Simulation summary

formula, symmetry, case, method, result
Ba2Sr2P2O, "I4/mmm, #139", -, r2SCAN meta-GGA, lowest zone-center optical phonon frequency (negative if imaginary) 54.51 cm-1
magnesium orthogermanate (Mg2GeO4), "Imma, #74", [001] axis strained uniaxially by +2%, r2SCAN meta-GGA, lowest zone-center optical phonon frequency (negative if imaginary) 158.4 cm-1
CoAuBi3, P21/m, -, DFT (PBEsol), lowest zone-center optical phonon frequency (negative if imaginary) 32.71 cm-1
zinc hafnium fluoride (ZnHfF6), "R-3, #148", fixed ZnTiF6 cell, r2SCAN meta-GGA, lowest zone-center optical phonon frequency (negative if imaginary) 124.2 cm-1; mean clamped-ion dielectric constant 2.329; zero-frequency electronic refractive index (directional average) 1.526; extraordinary minus ordinary refractive index -0.001
hafnium titanium nitride (HfTiN), "P3m1, #156", -, DFT (PBEsol), lowest zone-center optical phonon frequency (negative if imaginary) 164.3 cm-1
La2Cu2GeSn, P-6m2, -, SevenNet-l3i5 (machine-learned potential), lowest zone-center optical phonon frequency (negative if imaginary) -29.24 cm-1
tin cadmium telluride (SnCdTe2), "P3m1, #156", +1.5% biaxial strain parallel to (0001), r2SCAN+rVV10, lowest zone-center optical phonon frequency (negative if imaginary) 16.14 cm-1
NiB, Cmcm, +1.5% shear strain between [010] and [100], MACE-MPA-0 (machine-learned potential), lowest zone-center optical phonon frequency (negative if imaginary) 195.6 cm-1
titanium molybdenum silicide (Ti3MoSi2), "Fmm2, #42", -, HSE06 hybrid DFT, lowest zone-center optical phonon frequency (negative if imaginary) 169.9 cm-1
Co2FeAl intermetallic, "Fm-3m, #225", -1% biaxial strain parallel to (001), r2SCAN meta-GGA, lowest zone-center optical phonon frequency (negative if imaginary) 255.8 cm-1
SrNiAuGa intermetallic, "R3m, #160", -, HSE06 hybrid DFT, lowest zone-center optical phonon frequency (negative if imaginary) 71.87 cm-1
CdRh2Al intermetallic, "Fm-3m, #225", -, r2SCAN meta-GGA, lowest zone-center optical phonon frequency (negative if imaginary) 179.5 cm-1
LaRhCo2 intermetallic, "R-3m, #166", -, r2SCAN meta-GGA, lowest zone-center optical phonon frequency (negative if imaginary) 64.85 cm-1
beryllium magnesium tin arsenide (BeMgSn2As4), "I-42m, #121", -, rVV10, lowest zone-center optical phonon frequency (negative if imaginary) 70.72 cm-1
ZnZrNi2 intermetallic, "P4/mmm, #123", -, r2SCAN meta-GGA, lowest zone-center optical phonon frequency (negative if imaginary) 129.6 cm-1
GeSn4C, Cm, at 3 GPa, HSE06 hybrid DFT, lowest zone-center optical phonon frequency (negative if imaginary) 29.76 cm-1